First-principles data

Task: estimate the AM05 result for the (11-20) surface of Na3N (P6/mmm) (8.9 Å film).
Answer: N(E) within ~0.2 eV of E_F 0.291 states/eV per atom

Task: estimate the EAM (force field) result for TiW2 (No. 164).
Answer: average volume per atom 17 Å³ per atom

Task: estimate the LDA result for the MgO2Zn (010) surface (No. 65) (15.4 Å slab).
Answer: mean distance to the closest neighbouring atom 1.905 Å, film thickness (nucleus to nucleus) 14.51 Å and shortest interatomic distance 1.873 Å

Q: What does PBEsol give for ScTaC2 (R-3m)?
A: The cell length a is 3.173 Å, the c lattice constant is 15.79 Å, the calculated density is 9.046 g/cm^3, the mean distance to the closest neighbouring atom is 2.234 Å and the shortest interatomic distance is 2.212 Å.

Q: What does PBE give for the AlInSb2 (11-20) surface (No. 156) (9.1 Å slab)?
A: The surface energy γ is 0.4 J/m^2.

Task: estimate the PBE result for the NTa (10-10) surface (No. 189) (12.0 Å slab).
Answer: workfunction 4.4 eV
Measurements on NTa (phase not stated) find a work function of 4.3 eV (film, approximate, gate metal).

Q: What does PBE give for Br3CsI3RbSn (No. 5) (remark: doubtful)?
A: The hole effective mass (harmonic mean over directions) is 0.662 mₑ.

Task: estimate the PBEsol result for CoFe4NiPt2 (No. 38).
Answer: cell length a 4.198 Å, unit-cell edge length b 5.160 Å and c lattice constant 8.947 Å

Task: estimate the SevenNet-l3i5 (machine-learned potential) result for a neutral Al monovacancy (VAl) (site 2 of 2) in beta-AlF3 (24-atom host supercell, F-rich regime).
Answer: ΔE_f 2.9 eV

Task: estimate the EAM (force field) result for Fe2Ni3 (No. 12) (remark: without LO-TO splitting).
Answer: maximum zone-center phonon frequency (no LO-TO splitting) 420 1/cm

Task: estimate the r2SCAN result for the (100) surface of W3Mo2 (C2/m) (6.5 Å film).
Answer: workfunction 4.4 eV

Q: What does MACE-MPA-0 (machine-learned potential) give for the (010) surface of Cd2MnS3 (Imm2) (18.1 Å film)?
A: The surface energy γ is 0.4 J/m^2.

Task: estimate the B3LYP result for In2Ga3YN6 (P3m1).
Answer: calculated largest eigenvalue gap in the neighborhood of the Fermi level 2.096 eV and calculated energy gap between occupied and unoccupied states 2.096 eV

Q: What does PBEsol0 give for a neutral Sn monovacancy (VSn) in Si3Sn (No. 31) (32-atom supercell)?
A: The calculated energy gap between occupied and unoccupied states is 0.000 eV.

Q: What does LDA give for a neutral N self-interstitial (N_i) in AlInN2 (No. 156) (pure-element reservoirs, 36-atom supercell) (remark: doubtful: it includes the strain energy of another functional's geometry)?
A: The ΔE_f is 2.3 eV.

Task: estimate the HSE06@PBE result for the 2H-CGe (10-10) surface (H-terminated 8.4 Å slab).
Answer: E_vac − E_CBM 1.4 eV